Q: What does transition-state theory on r2SCAN+rVV10 give for hexanethiol adsorbed on W(110) (clean surface) (1.13 nm² of surface per supercell)?
A: The Arrhenius desorption activation energy of the intact molecule at 250 °C is 2.29 eV, the base-10 logarithm of the Arrhenius A factor for non-dissociative desorption in s⁻¹ at 250 °C is 19.0, the base-10 logarithm of the rate constant for desorption of the intact molecule in s⁻¹ at 150 °C is -8.3, the base-10 logarithm of the rate constant for desorption of the intact molecule in s⁻¹ at 250 °C is -3.1, the base-10 logarithm of the rate constant for desorption of the intact molecule in s⁻¹ at 350 °C is 0.4 and the base-10 logarithm of the rate constant for desorption of the intact molecule in s⁻¹ at 450 °C is 3.0.

Q: What does transition-state theory on r2SCAN+rVV10 give for butanal adsorbed on amorphous Si$_{3}$N$_{4}$ with 4.3×10¹⁴ cm⁻² NH$_{2}$ and 4.3×10¹⁴ cm⁻² NH (1.16 nm² of surface per supercell) (remark: not checked against measurements; one patch of a glass that a learned potential made; the slab has a lower form)?
A: The Arrhenius desorption activation energy of the intact molecule at 250 °C is 0.60 eV, the base-10 logarithm of the Arrhenius A factor for non-dissociative desorption in s⁻¹ at 250 °C is 17.0, the base-10 logarithm of the rate constant for desorption of the intact molecule in s⁻¹ at 150 °C is 9.8, the base-10 logarithm of the rate constant for desorption of the intact molecule in s⁻¹ at 250 °C is 11.2, the base-10 logarithm of the rate constant for desorption of the intact molecule in s⁻¹ at 350 °C is 12.1 and the base-10 logarithm of the rate constant for desorption of the intact molecule in s⁻¹ at 450 °C is 12.7.

Task: estimate the transition-state theory on HSE06-D3(BJ)//r2SCAN+rVV10 result for (3-aminopropyl)triethoxysilane adsorbed on amorphous SiO$_{2}$ surface with an OH density of 4.1 nm⁻² (1.45 nm² of surface per supercell) (remark: not checked against measurements; one patch of a glass that a learned potential made; the slab has a lower form).
Answer: Arrhenius desorption activation energy of the intact molecule at 250 °C 1.72 eV, base-10 logarithm of the rate constant for desorption of the intact molecule in s⁻¹ at 150 °C 1.1, base-10 logarithm of the rate constant for desorption of the intact molecule in s⁻¹ at 250 °C 5.1, base-10 logarithm of the rate constant for desorption of the intact molecule in s⁻¹ at 350 °C 7.7 and base-10 logarithm of the rate constant for desorption of the intact molecule in s⁻¹ at 450 °C 9.6

Q: What does transition-state theory on rev-vdW-DF2//r2SCAN+rVV10 give for MoO2Cl2 adsorbed on a full inhibitor layer of benzenethiol (bound by PhSH → C6H5* + S* + ½ H2; 2.0 per nm²) on Mo(110) (clean surface) (1.54 nm² of surface per supercell) (remark: not checked against measurements; with estimated vibrations)?
A: The Arrhenius desorption activation energy of the intact molecule at 400 °C is 1.74 eV, the base-10 logarithm of the rate constant for desorption of the intact molecule in s⁻¹ at 250 °C is 1.4, the base-10 logarithm of the rate constant for desorption of the intact molecule in s⁻¹ at 400 °C is 5.2 and the base-10 logarithm of the rate constant for desorption of the intact molecule in s⁻¹ at 550 °C is 7.5.

Q: What does transition-state theory on r2SCAN+rVV10 give for tricarbonyl(trimethylenemethane)ruthenium adsorbed on a full inhibitor layer of thiophene (bound by thiophene → C4H4S*; 2.5 per nm²), less one molecule per cell, on bare Ru(0001) (1.57 nm² cell) (remark: not checked against measurements; it binds more strongly between the inhibitors; with estimated vibrations)?
A: The Arrhenius desorption activation energy of the intact molecule at 250 °C is 0.73 eV, the base-10 logarithm of the Arrhenius A factor for non-dissociative desorption in s⁻¹ at 250 °C is 17.6, the base-10 logarithm of the rate constant for desorption of the intact molecule in s⁻¹ at 150 °C is 8.8, the base-10 logarithm of the rate constant for desorption of the intact molecule in s⁻¹ at 250 °C is 10.5 and the base-10 logarithm of the rate constant for desorption of the intact molecule in s⁻¹ at 350 °C is 11.6.

Q: What does transition-state theory on r2SCAN+rVV10 give for 1,2-ethanedithiol adsorbed on Cu(111) (clean surface) (0.88 nm² of surface per supercell)?
A: The Arrhenius desorption activation energy of the intact molecule at 250 °C is 1.14 eV, the base-10 logarithm of the Arrhenius A factor for non-dissociative desorption in s⁻¹ at 250 °C is 17.1, the base-10 logarithm of the rate constant for desorption of the intact molecule in s⁻¹ at 150 °C is 3.6, the base-10 logarithm of the rate constant for desorption of the intact molecule in s⁻¹ at 250 °C is 6.2, the base-10 logarithm of the rate constant for desorption of the intact molecule in s⁻¹ at 350 °C is 7.9 and the base-10 logarithm of the rate constant for desorption of the intact molecule in s⁻¹ at 450 °C is 9.1.

Q: What does transition-state theory on HSE06-D3(BJ)//r2SCAN+rVV10 give for MoCl5 adsorbed on a full inhibitor layer of benzenethiol (bound by PhSH + OH* → C6H5S* + H2O; 2.7 per nm²), less one molecule per cell, on amorphous Al$_{2}$O$_{3}$ surface with an OH density of 7.2 nm⁻² (1.11 nm² of surface per supercell) (remark: not checked against measurements; one patch of a glass that a learned potential made; the slab has a lower form; with estimated vibrations)?
A: The Arrhenius desorption activation energy of the intact molecule at 400 °C is 1.76 eV, the base-10 logarithm of the rate constant for desorption of the intact molecule in s⁻¹ at 250 °C is 2.5, the base-10 logarithm of the rate constant for desorption of the intact molecule in s⁻¹ at 400 °C is 6.3 and the base-10 logarithm of the rate constant for desorption of the intact molecule in s⁻¹ at 550 °C is 8.7.

Q: What does transition-state theory on r2SCAN+rVV10 give for (ethylcyclopentadienyl)(pyrrolyl)ruthenium adsorbed on amorphous HfO$_{2}$ surface with an OH density of 6.7 nm⁻² (1.19 nm² of surface per supercell) (remark: not checked against measurements; one patch of a glass that a learned potential made)?
A: The Arrhenius desorption activation energy of the intact molecule at 250 °C is 1.77 eV, the base-10 logarithm of the Arrhenius A factor for non-dissociative desorption in s⁻¹ at 250 °C is 18.7, the base-10 logarithm of the rate constant for desorption of the intact molecule in s⁻¹ at 150 °C is -2.4, the base-10 logarithm of the rate constant for desorption of the intact molecule in s⁻¹ at 250 °C is 1.6, the base-10 logarithm of the rate constant for desorption of the intact molecule in s⁻¹ at 350 °C is 4.4 and the base-10 logarithm of the rate constant for desorption of the intact molecule in s⁻¹ at 450 °C is 6.3.

Q: What does transition-state theory on r2SCAN+rVV10 give for MoO2Cl2 adsorbed on a full inhibitor layer of butylphosphonic acid (bound by BuPO3H2 + OH* → PC4H10O3* + H2O; 3.4 per nm²) on amorphous TiO2 with 4.1 OH per nm² (1.46 nm² cell) (remark: not checked against measurements; one patch of a glass that a learned potential made; with estimated vibrations)?
A: The Arrhenius desorption activation energy of the intact molecule at 400 °C is 0.65 eV, the base-10 logarithm of the Arrhenius A factor for non-dissociative desorption in s⁻¹ at 400 °C is 17.9, the base-10 logarithm of the rate constant for desorption of the intact molecule in s⁻¹ at 250 °C is 11.6 and the base-10 logarithm of the rate constant for desorption of the intact molecule in s⁻¹ at 400 °C is 13.0.

Q: What does transition-state theory on r2SCAN+rVV10 give for tricarbonyl(2,3-dimethylbutadiene)ruthenium adsorbed on amorphous MoO3 with 4.1 OH per nm² (a model of molybdenum's native oxide) (1.46 nm² cell) (remark: not checked against measurements; an electron probably moves on adsorption; one patch of a glass that a learned potential made)?
A: The Arrhenius desorption activation energy of the intact molecule at 250 °C is 0.85 eV, the base-10 logarithm of the Arrhenius A factor for non-dissociative desorption in s⁻¹ at 250 °C is 18.6, the base-10 logarithm of the rate constant for desorption of the intact molecule in s⁻¹ at 150 °C is 8.4, the base-10 logarithm of the rate constant for desorption of the intact molecule in s⁻¹ at 250 °C is 10.4, the base-10 logarithm of the rate constant for desorption of the intact molecule in s⁻¹ at 350 °C is 11.7 and the base-10 logarithm of the rate constant for desorption of the intact molecule in s⁻¹ at 450 °C is 12.6.

Task: estimate the transition-state theory on rev-vdW-DF2//r2SCAN+rVV10 result for bis(ethylcyclopentadienyl)ruthenium adsorbed on a full inhibitor layer of bis(dimethylamino)dimethylsilane (bound by SiMe2(NMe2)2 + H* → SiC4H12N* + C2H7N; 2.3 per nm²), less one molecule per cell, on hydroxylated ($\bar{1}$11) surface of monoclinic ZrO$_{2}$, with 4.5 bridging OH groups per nm² (1.33 nm² of surface per supercell) (remark: not checked against measurements; with estimated vibrations).
Answer: Arrhenius desorption activation energy of the intact molecule at 250 °C 0.89 eV, base-10 logarithm of the rate constant for desorption of the intact molecule in s⁻¹ at 150 °C 7.6, base-10 logarithm of the rate constant for desorption of the intact molecule in s⁻¹ at 250 °C 9.7 and base-10 logarithm of the rate constant for desorption of the intact molecule in s⁻¹ at 350 °C 11.0

Task: estimate the transition-state theory on optB88-vdW//r2SCAN+rVV10 result for bis(cyclopentadienyl)ruthenium adsorbed on a full inhibitor layer of trimethoxy(propyl)silane (bound by Si(nPr)(OMe)3 → SiC5H13O2* + CH3O*; 1.7 per nm²) on bare TiN(100) (1.78 nm² cell) (remark: not checked against measurements; with estimated vibrations).
Answer: Arrhenius desorption activation energy of the intact molecule at 250 °C 0.49 eV, base-10 logarithm of the rate constant for desorption of the intact molecule in s⁻¹ at 150 °C 10.4, base-10 logarithm of the rate constant for desorption of the intact molecule in s⁻¹ at 250 °C 11.5 and base-10 logarithm of the rate constant for desorption of the intact molecule in s⁻¹ at 350 °C 12.3